Q: What does PBE give for SnSi2O6 (C2, #5) (+1% [100] uniaxial strain)?
A: The distance from silicon to the furthest atom in its first coordination sphere is 1.642 Å and the mean strain normal to the load axis is -0.230 %.

As measured, Fe (Im-3m) has a bulk modulus of 160 GPa (approximate value).
Q: What does MEAM (force field) give for iron (Fe) (Im-3m, #229) (b.c.c. input cell)?
A: The B0 is 173 GPa.

Q: What does PET-MAD-S 1.6 (machine-learned potential) give for In3Al3As2Sb4 (P3m1)?
A: The C44 is 21.73 GPa, the Poisson's ratio (Voigt–Reuss–Hill average) is 0.290, the hardness (Vickers, empirical estimate) is 3.708 GPa, the polycrystalline longitudinal sound velocity is 4.113 km s⁻¹, the transverse acoustic velocity vT in polycrystalline form is 2.237 km s⁻¹ and the Debye characteristic temperature from elastic data is 239.2 K.

Task: estimate the rSCAN result for In3Cu7 (C2, #5).
Answer: DOS within ~0.2 eV of EF 0.252 states/eV per atom

Task: estimate the PBEsol result for ZnCd5O6 (P-3m1, #164) (ε_biax = +4.5% in the (0001) plane).
Answer: total energy per atom referenced to zero strain 29.51 meV per atom and average in-plane stress (tensile positive) 8.258 GPa

Task: estimate the PBE+D3(BJ) result for GaInPAs (Pmm2, #25) (ε_biax = -1% in the (100) plane).
Answer: total energy per atom referenced to zero strain 2.059 meV per atom and average in-plane stress (tensile positive) -1.369 GPa

Q: What does PBE+D2 give for Sr2H2ClBr (P4mm, #99) (P = 4 GPa)?
A: The direction-averaged optical dielectric constant is 3.961, the mean long-wavelength refractive index is 1.990 and the birefringence Δn (ne − no) is 0.007.

Q: What does PBEsol give for Cr2AlVSe6 (R3)?
A: The formation energy per atom is -0.61 eV atom⁻¹.

Task: estimate the LDA result for Cr2LaB6 (Immm, #71).
Answer: DOS within ~0.2 eV of EF 0.454 states/eV per atom

Q: What does MACE-MPA-0+D3(BJ) (machine-learned potential) give for Al2TeSe (R3m, #160)?
A: The average volume per atom is 27.2 Å3/atom.

Q: What does PBE+D3(BJ) give for ReSSe (P-3m1, #164)?
A: The DOS within ~0.2 eV of EF is 0.640 states/eV per atom, the Voigt–Reuss–Hill shear modulus is 30.52 GPa, the polycrystalline Young's modulus (Hill) is 77.28 GPa, the C11 is 125.6 GPa, the C12 is 4.45 GPa and the C13 is 40.92 GPa.

Q: What does PBEsol give for AlInCu2O4 (P-3m1, #164) (under biaxial strain of +1.6% in the (0001) plane, other dimensions fixed) (remark: doubtful)?
A: The directional harmonic mean hole mass ⟨1/mh*⟩⁻¹ is 3.073 m0.

In the lab, unstrained TiO2 (anatase, I41/amd) shows a smallest direct gap of 3.5 eV.
Q: What does HSE06 give for anatase titanium dioxide (I4_1/amd, #141) (+2.4% [001] uniaxial strain)?
A: The calculated minimum direct band gap is 4.044 eV.

Task: estimate the PBEsol result for Hf6CN5 (C2/m).
Answer: DOS within ~0.4 eV of EF 0.258 states/eV per atom

Q: What does PBE+D3(BJ) give for ZrW3S4Se4 (P-6m2, #187) (ε_biax = +2.4% in the (0001) plane)?
A: The DOS within ~0.4 eV of EF is 0.182 states/eV per atom, the total energy per atom referenced to zero strain is 12.88 meV per atom and the average in-plane stress (tensile positive) is 4.423 GPa.

Task: estimate the PBE result for Rb2S3 (Cmc21) (remark: without LO-TO splitting).
Answer: highest-frequency Γ mode without LO–TO splitting 449 cm-1